Simulation summary

Formula & System & Method & Remark & Result \\
\hline
a 3-atom Ni cluster on monolayer WSe2 & lowest flat-lying form & r2SCAN+rVV10 & the flat form isn't level & shortest intracluster Ni–Ni distance 2.38 Å; nearest-neighbor distance to a surface Se atom 2.20 Å; sum of the Bader charges of the cluster atoms 0.21 e; cluster-projected net spin moment, Hirshfeld scheme 0.0 Bohr magnetons; cluster–support adhesion energy, E_adh (gas-phase cluster fixed in the adsorbed geometry as reference, positive for binding) 4.50 eV \\
adsorbed nickel cluster of 3 atoms on the clean W-terminated WC(0001) surface & lowest flat-lying form & r2SCAN+rVV10 & - & shortest intracluster Ni–Ni distance 2.58 Å; nearest-neighbor distance to a surface W atom 2.40 Å; sum of the Bader charges of the cluster atoms -1.07 e; cluster-projected net spin moment, Hirshfeld scheme 0.0 Bohr magnetons; cluster–support adhesion energy, E_adh (gas-phase cluster fixed in the adsorbed geometry as reference, positive for binding) 10.36 eV \\
cluster of 6 Ni atoms on Ta(110) & lowest flat-lying form & r2SCAN+rVV10 & - & shortest intracluster Ni–Ni distance 2.55 Å; nearest-neighbor distance to a surface Ta atom 2.37 Å; sum of the Bader charges of the cluster atoms -3.21 e; cluster-projected net spin moment, Hirshfeld scheme 0.0 Bohr magnetons; cluster–support adhesion energy, E_adh (gas-phase cluster fixed in the adsorbed geometry as reference, positive for binding) 20.23 eV \\